Calculated properties

crystal & symmetry & system & functional & remark & result \\
\hline
AlMe3 adsorbed on bare MgO(100) & - & molecular adsorbate, areal density 0.71 nm⁻² & RPA+rSE@PBEsol//r2SCAN+rVV10 & not checked against measurements; counts from the monomer, though the vapour can be largely dimers & adsorption energy (negative if bound) -1.85 eV \\
zinc on the Ru sublattice at the Σ3 (112)[1-10] symmetric tilt grain boundary in RuAl with the CsCl structure & - & areal solute density 1.15 atoms/nm² & PBEsol + Landauer transport & the same calculation in r2SCAN missed its lab check on pure metals' clean boundaries; may not be converged & segregation-induced change in GB specific resistance 0.175 fΩ m²; specific resistance 0.797 fΩ m²; mean electron reflectivity 52.1 %; G/A (Landauer) 0.6539 ×10¹⁵ S/m² \\
aqueous SiCl$_{2}$(OH)-Cl + H2O reaction (Si-Cl cleavage) & - & associative mechanism, in pure water, 3 extra water molecules treated explicitly & ωB97M-V/SMD//B3LYP-D4 & this method missed its lab check; in ωB97M-V/SMD it lies below a neighboring minimum, so is no barrier from that side & relative free energy of the second transition structure (H transfer) at 25 °C, with the sum of the isolated reactants set to zero 15.3 kJ mol⁻¹ \\
RhSi & Pnma & Ti on Rh's site & PBEsol + defect scattering theory & not checked against measurements; only the initial slope, as a whole at.% may add far less & Tr(Δρ$_{0}$)/(3c) (c → 0) 258 μΩ cm per at.% \\
ligand substitution [Zn(NO$_{3}$)(H$_{2}$O)$_{5}$]⁺ + NO$_{3}$⁻ → [Zn(NO$_{3}$)$_{2}$(H$_{2}$O)$_{4}$] + H$_{2}$O in aqueous solution & - & ligand, in any protonation state: nitrate & ωB97M-V/SMD//B3LYP-D4 with 12 explicit outer waters plus a DLPNO-CCSD(T) correction found without them & the same calculation in ωB97M-V/SMD missed its lab check; the method's mean absolute error on like measurements is 2.3 log units & log K for binding at 25 °C 1.9 \\
wurtzite AlN doped with 33.3% Nd on the cation sites & - & zero stress, one Al$_{32}$Nd$_{16}$N$_{48}$ special quasirandom structure (SQS) & r²SCAN & the same calculation in r2SCAN+rVV10 missed its lab check & high-frequency dielectric constant perpendicular to the c axis 5.76; ε$_{∞}$,∥ 5.74 \\
BN & F-43m & vacancy of B next to a vacancy of N, in its lowest form at each charge & r²SCAN & not checked against measurements & minimum principal component of the elastic dipole tensor, charge state -1, Fermi level at the valence band maximum (positive for expansion) -9.0 eV; elastic dipole P$_{mid}$ (intermediate eigenvalue, positive for outward expansion of the crystal), charge -1, E$_{F}$ = VBM -0.1 eV; largest principal elastic dipole component, q = -1, Fermi level referenced to and set at the VBM (positive sign for lattice dilation) 1.5 eV \\
InGaZnO$_{4}$ with an amorphous structure & - & O atom (bonded to 1 Ga and 3 Zn; to 1 Ga and 2 Zn without the defect; 1.67 Å from the defect) at an O vacancy (charge +2; the missing O was bonded to 1 In and 3 Zn; nearest metals Zn at 2.0 Å, Zn at 2.1 Å, In at 2.3 Å, Zn at 2.6 Å and In at 3.2 Å) & r²SCAN & not checked against measurements; a learned potential made the glass; without the cell's charged background, about 0.2 eV higher per unit of positive charge; with the core hole its sign may differ & O 1s binding energy shift without final-state effects, relative to the O average in the defect-free film 0.26 eV; initial-state O 1s core-level binding energy shift relative to the same atom in the defect-free structure 0.83 eV \\